[r2SCAN+rVV10] LiSrN (P4/mmm): volumetric mass density = 3.28 g/cm^3, cohesive energy = 3.27 eV atom⁻¹, density of states at the Fermi level = 0.148 per eV per atom
[r²SCAN] LiMgZn₂GaO₅ (C2): magnetization M = 0.00 μ_B/atom
[r²SCAN] Na4IrPt6Ga6 (Im-3m): magnetization M = 0.00 μ_B/atom
[r2SCAN+rVV10] InSCl (F4̄3m): mean atomic volume = 24.9 Å³ per atom
[r²SCAN] NbVO₅ (Pnma): incompressibility = 115 GPa
[r2SCAN+rVV10] FrCdAs (P4/nmm), elements: metals: ΔE for the lowest-energy site swap of two unlike atoms = 2.87 eV
[RPBE] Ni13Al2Te5 (I4/m), (001) surface: Ead of H using RPBE = -0.05 eV
[r2SCANh] Sr16PdSn7O32 (P-1): magnetization M = 0.00 μ_B/atom
[HSE06] Cs₂SnO₃ (Cmc2₁): theoretical band-gap energy = 3.72 eV
[HSE06, as a correction to r2SCAN+rVV10] Bi(SO₃)F (P2₁/m), (100) facet: HSE06 depth of the valence band maximum below the vacuum level = 7.17 eV, EA (HSE06, most stable surface) = 2.29 eV
[r²SCAN] NaLiAl₂O₄ (P2/m): volumetric mass density = 3.49 g/cm^3, energy above the lowest-energy combination of other phases = 43 meV atom⁻¹, cohesive energy = 5.50 eV atom⁻¹
[an optimally tuned hybrid (PBE-based)] γ-Mg₂GeO₄: tuned fraction of short-range exact exchange = 31.8 %, position variance ⟨r²⟩ − ⟨r⟩² of the tuning Wannier function = 0.86 Å²
[r²SCAN] Ta6Au2C3 (R-3m), (0001) surface (remark: on (0001), next to Au): r²SCAN barrier height Eb for dissociative chemisorption of gaseous H₂O = 1.11 eV, r2SCAN activation energy for dissociation of adsorbed H₂O = 1.41 eV, DFT-r2SCAN transition-state energy for bond cleavage in H₂O = 1.11 eV, adsorption energy ΔE_ads of H₂O dissociated into neighboring fragments, calculated with r2SCAN = 0.53 eV
[r²SCAN] ZrW₂B₃ (Cmcm), (130) facet: surface energy σ = 2.74 J/m2
[GGA-PBEsol] BaSrScGaSnO3 (P4/nmm), (101) surface: E_vac − EF = 2.86 eV
[r2SCAN+U] CoSc2O4 (P4122): incompressibility = 171 GPa
[r²SCAN] Lu₄O₂NH₅ (P4̄2m): modulus of rigidity = 73 GPa, Young's modulus = 183 GPa
[r²SCAN] Ta15C13 (C2/m): mean atomic volume = 11.8 Å³ per atom
[r²SCAN] SmCuAl₃ (P4/nmm): volumetric mass density = 5.29 g/cm^3, energy above the lowest-energy combination of other phases = 36 meV atom⁻¹, density of states at the Fermi level = 0.25 per eV per atom
[r2SCAN+rVV10] GaAl3N4 (Cm): incompressibility = 210 GPa
[r²SCAN] GeMo₂O₆ (P4₂/mnm): largest atomic magnetic moment = 0.48 Bohr magnetons, magnetization = 0.00 T, magnetic energy difference ΔE = E_other − EFM (lowest-energy other order) = -26 meV per magnetic atom
[r2SCAN+rVV10] RePt₂ (P3̄m1), face: (0 0 1): proportion of the equilibrium crystal habit covered by {0001} faces = 26 %
[r2SCAN+rVV10] K2CdO2 (Pbcn), (211) surface: surface energy σ = 0.56 J/m2
[HSE06 with spin-orbit coupling where it matters, over all directions] InGaO₃ (Pna2₁): electron effective mass m* = 0.25 mₑ